DFT results

crystal & symmetry & theory & result & expt. \\
\hline
FeSO4 & Pnma & r2SCAN+U & heat of formation -1.64 eV/atom & FeSO4 (phase not stated): formation enthalpy = -928.4 kJ/mol (298 K) \\
Sc₂RhIr₄AlB₂ & Cmmm & DFT (r2SCAN) & D_calc 12.64 g/cm3; formation energy ΔEcp relative to the most competing phases 89 meV per atom; cohesive energy Ec 6.72 eV/atom; density of states at the Fermi level 0.14 per eV per atom & - \\
U3BC3 & P4/nmm & DFT-PBE & maximum on-site magnetic moment 0.59 μB; μ0M 0.20 T; magnitude of the spin polarization at the Fermi level 15 %; FM stabilisation energy against the most favourable competing order 1 meV per magnetic atom & - \\
LiFePdF₆ & P-31c & DFT (r2SCAN) & cell volume per atom 11.3 Å3/atom & - \\
Mn₅Co₇B₆ & Pmm2 & DFT (r2SCAN) & magnetization M 1.29 μB per atom & - \\
Th₂Ni₂In & Cmmm & DFT (r2SCAN) & magnetization M 0.00 μB per atom & - \\
Hf3TeSe2S3 & Cc & r2SCAN+rVV10 & D_calc 6.59 g/cm3; cohesive energy Ec 5.70 eV/atom & - \\
K2Au3 & R-3m & DFT (r2SCAN) & heat of formation -0.32 eV/atom & - \\